First-principles data

Zn₃GaAlN₄ (Cc) / r2SCAN+D3(BJ) / calculated widest gap near the Fermi level: 1.178 eV / calculated gap between filled and empty levels: 1.178 eV
GeTe (P2₁2₁2₁), freestanding sheet, layer count 1 / r2SCAN+rVV10 / cleavage energy: 0.29 J/m²
PtPd₈As₂ (C2/m), (110) surface plane, 11.5 Å slab / LDA / work function: 4.93 eV
Fe2Ir9Rh (P4/mmm) / r2SCAN+rVV10 / density of states within about 0.4 eV of the Fermi level: 0.925 states/eV per atom / spin polarisation near the Fermi level: 11.76 % / largest spin moment on one atom: 3.169 μB
WReS₂Se₂ (Cm), freestanding sheet, layer count 1 / rev-vdW-DF2 / share of 589 nm light that the free film absorbs: 4.663 % / share of 193 nm light that the free film absorbs: 14.83 %
Ti₃MoCo₂Si₃ (Amm2), (010) surface plane, 5.4 Å slab / r²SCAN / surface energy: 2.60 J/m²
Zr₂PdPtGe₂ (Pmc2₁) / v2-sregTM / density of states within about 0.4 eV of the Fermi level: 0.295 states/eV per atom
CuMnTe₂ (P4̄m2), neutral Cuᵢ, 32-atom supercell, referenced to the pure elements / GGA-PBEsol / formation energy: -0.07 eV